Computed values

| compound | symmetry | functional | result | experiment |
|---|---|---|---|---|
| NiIn₄C₂ | P3̄, No. 147 | r²SCAN | ρ 6.63 g/cm^3; formation energy with respect to competing phases 42 meV/atom; cohesion energy 4.26 eV/atom; total DOS at the Fermi energy 0.32 per eV per atom | - |
| Ag₂TaSbO₆ | P2₁, No. 4 | r2SCAN+rVV10 | ρ 7.50 g/cm^3; formation energy with respect to competing phases 28 meV/atom; cohesion energy 5.16 eV/atom | - |
| FeCuC | Pm, No. 6 | r²SCAN | ρ 6.61 g/cm^3; formation energy with respect to competing phases 90 meV/atom; cohesion energy 5.30 eV/atom; total DOS at the Fermi energy 0.35 per eV per atom | - |
| Si₂Se₃ | P1̄, No. 2 | r2SCAN+rVV10 | ρ 3.39 g/cm^3; formation energy with respect to competing phases 11 meV/atom; cohesion energy 3.99 eV/atom | - |
| alpha-SnO | - | r2SCAN+rVV10 | ρ 6.52 g/cm^3; cohesion energy 4.58 eV/atom; total DOS at the Fermi energy 0.019 per eV per atom | density = 6.446 g/cm³ (tetragonal, 273 K), cohesive energy = 4.3188 eV per atom (tetragonal, 0 K) |
| BaNiAlSi₂ | P3̄m1, No. 164 | r²SCAN | ρ 4.59 g/cm^3; formation energy with respect to competing phases 27 meV/atom; cohesion energy 4.45 eV/atom; total DOS at the Fermi energy 0.29 per eV per atom | - |
| Pt₄Au₅P | P4̄2m, No. 111 | r²SCAN | ρ 17.85 g/cm^3; formation energy with respect to competing phases 39 meV/atom; cohesion energy 4.44 eV/atom; total DOS at the Fermi energy 0.34 per eV per atom | - |
| Mn₂TaGa | P4/mmm, No. 123 | r²SCAN | ρ 10.43 g/cm^3; formation energy with respect to competing phases 98 meV/atom; cohesion energy 4.43 eV/atom; total DOS at the Fermi energy 0.47 per eV per atom | - |